Simulation summary

formula & symmetry & system & method & result \\
\hline
Sc3AlN4 & P-43m & -0.75% uniaxial deformation along [110] & SevenNet-0+D3(BJ) (machine-learned potential) & strain-induced change in total energy 0.356 meV atom⁻¹; uniaxial stress (+ tensile, − compressive) -1.167 GPa \\
RbAlO2 & Pna21 & (001) biaxial strain, ε = -1% & DFT-PBE & strain-induced change in total energy 1.275 meV atom⁻¹; average in-plane stress (tensile positive) -1.137 GPa \\
SnS2 & - & two-dimensional crystal, uniaxial ε = +4% along the shortest lattice translation & DFT-PBEsol & strain-induced change in total energy 11.57 meV atom⁻¹; 2D uniaxial stress σ (positive in tension) 2.409 N/m \\
KAlTe2 & I4/mcm & +2% biaxial strain in the (001) plane & BLYP+D3 & strain-induced change in total energy 4.063 meV atom⁻¹; average in-plane stress (tensile positive) 0.894 GPa \\